Calculated properties

Within r2SCAN meta-GGA, sulfur diffusing interstitially in ruthenium (No. 194) (highest-energy TS for 3D migration, S neighbors: 3 Ru) is found to have a vibrational energy ħω of S in the fixed host (lower of two modes across the path) of 78 meV and a vibrational energy ħω of S in the fixed host (higher of two modes across the path) of 78 meV.
S migration by the interstitial mechanism in NbAl3 (I4/mmm) (at the highest saddle for diffusion in three dimensions, S next to 4 Al and 2 Nb, host Al displaced off the lattice sites) was studied in r2SCAN meta-GGA, where its vibrational energy ħω of S in the fixed host (lower of two modes across the path) equals 33 meV and its vibrational energy ħω of S in the fixed host (higher of two modes across the path) equals 60 meV.
S bound to the Al vacancy in platinum dialuminide (No. 225) (S with 4 Pt and 6 Al neighbors) was studied in r2SCAN meta-GGA, where its vibrational energy ħω of S in the fixed host (lowest of three modes) equals 24 meV, its vibrational energy ħω of S in the fixed host (middle of three modes) equals 24 meV and its vibrational energy ħω of S in the fixed host (highest of three modes) equals 24 meV.
Within r2SCAN meta-GGA, S bound to the Rh vacancy in rhodium aluminide (No. 221) (S with 8 Al and 5 Rh neighbors) is found to have a vibrational energy ħω of S in the fixed host (lowest of three modes) of 21 meV, a vibrational energy ħω of S in the fixed host (middle of three modes) of 21 meV and a vibrational energy ħω of S in the fixed host (highest of three modes) of 22 meV.
Within r2SCAN meta-GGA, S bound to the Au vacancy in purple plague (No. 225) (S coordinated by 8 Al) is found to have a vibrational energy ħω of S in the fixed host (lowest of three modes) of 12 meV, a vibrational energy ħω of S in the fixed host (middle of three modes) of 12 meV and a vibrational energy ħω of S in the fixed host (highest of three modes) of 12 meV.
Within r2SCAN meta-GGA, the S_{i} defect in Ru2Al3 (No. 139) (S at its preferred site, with 2 Al and 4 Ru in its coordination shell) is found to have a vibrational energy ħω of S in the fixed host (lowest of three modes) of 52 meV, a vibrational energy ħω of S in the fixed host (middle of three modes) of 52 meV and a vibrational energy ħω of S in the fixed host (highest of three modes) of 54 meV.